{"compound": "amorphous InGaZnO4", "system": "In atom (bonded to 5 O and 1 H; to 5 O without the defect; 1.96 Å from the defect) at an O vacancy holding two H (charge 0; as one H on metal and a hydroxyl; the missing O was bonded to 3 In; nearest metals In at 2.0 Å, In at 2.2 Å, In at 2.3 Å, Zn at 3.0 Å and In at 3.2 Å)", "method": "r2SCAN meta-GGA", "remark": "such values missed their lab check, which had only other elements; a learned potential made the glass; includes a lasting rearrangement of the glass", "¹¹⁵In C_Q [MHz]": 190, "asymmetry η_Q of the quadrupole coupling tensor": 0.81}
{"compound": "a-InGaO (In:Ga = 2:1)", "system": "In atom (bonded to 6 O at 2.10 to 2.34 Å), defect-free, quenched sample 6", "method": "HSE06 on r2SCAN geometries", "remark": "such values missed their lab check, which had only other elements; a learned potential made the glass", "¹¹⁵In C_Q [MHz]": 109}
{"compound": "a-InZnO (In:Zn = 5:1)", "system": "In atom (bonded to 6 O; 3.95 Å from the defect) at an O vacancy (charge 0; the missing O was bonded to 3 In; nearest metals In at 1.6 Å, In at 1.9 Å, In at 2.1 Å, In at 3.6 Å and In at 3.6 Å)", "method": "HSE06 on r2SCAN geometries", "remark": "such values missed their lab check, which had only other elements; a learned potential made the glass", "¹¹⁵In C_Q [MHz]": -84}
{"compound": "amorphous In-Ga-Zn oxide (In:Ga:Zn = 4:1:1)", "system": "In atom (bonded to 5 O; 3.37 Å from the defect) at an O vacancy with one H 4.1 Å away (charge -1; as H on metal; the missing O was bonded to 3 In and 1 Ga; the metals nearest to the vacant site are In at 1.6 Å, In at 1.7 Å, In at 2.5 Å, In at 3.3 Å and In at 3.4 Å)", "method": "HSE06 on r2SCAN geometries", "remark": "such values missed their lab check, which had only other elements; a learned potential made the glass; it may ionize in a larger cell; metals trap two of the electrons, and in HSE06 such forms are almost never as stable as charge +1", "¹¹⁵In C_Q [MHz]": 187}
{"compound": "a-InGaZnO (In:Ga:Zn = 3:1:1)", "system": "In atom (bonded to 6 O; to 5 O without the defect; 2.48 Å from the defect) at interstitial H (charge -1; as a hydroxyl; nearest metals Ga at 2.4 Å, In at 2.5 Å, In at 2.6 Å, Ga at 2.9 Å and In at 3.1 Å)", "method": "r2SCAN meta-GGA", "remark": "such values missed their lab check, which had only other elements; a learned potential made the glass; it may ionize in a larger cell; metals trap two of the electrons, and in HSE06 such forms are almost never as stable as charge +1; includes a lasting rearrangement of the glass", "¹¹⁵In C_Q [MHz]": -100, "asymmetry η_Q of the quadrupole coupling tensor": 0.43}
{"compound": "a-InGaZnO (In:Ga:Zn = 2:3:1)", "system": "In atom (bonded to 6 O; 3.80 Å from the defect) at an O vacancy holding one H (charge -1; as H on metal; the missing O was bonded to 1 In and 2 Ga; nearest metals In at 1.8 Å, Ga at 1.8 Å, Ga at 2.4 Å, Zn at 2.8 Å and In at 2.9 Å)", "method": "HSE06 on r2SCAN geometries", "remark": "such values missed their lab check, which had only other elements; a learned potential made the glass; metals trap two of the electrons, and in HSE06 such forms are almost never as stable as charge +1", "¹¹⁵In C_Q [MHz]": -269}
{"compound": "In2O3 (amorphous)", "system": "In atom (bonded to 5 O; 3.13 Å from the defect) at interstitial H (charge -1; as H on metal; nearest metals In at 1.8 Å, In at 2.0 Å, In at 2.9 Å, In at 3.1 Å and In at 3.1 Å)", "method": "HSE06 on r2SCAN geometries", "remark": "such values missed their lab check, which had only other elements; a learned potential made the glass; usually not the lowest form at this charge; includes a lasting rearrangement of the glass", "¹¹⁵In C_Q [MHz]": 206}
{"compound": "a-InGaO (In:Ga = 1:5)", "system": "In atom (bonded to 5 O; to 6 O without the defect; 3.22 Å from the defect) at interstitial H (charge +1; as a hydroxyl; nearest metals Ga at 2.4 Å, Ga at 2.5 Å, Ga at 2.9 Å, In at 3.0 Å and Ga at 3.1 Å)", "method": "HSE06 on r2SCAN geometries", "remark": "such values missed their lab check, which had only other elements; a learned potential made the glass; includes a lasting rearrangement of the glass", "¹¹⁵In C_Q [MHz]": 332}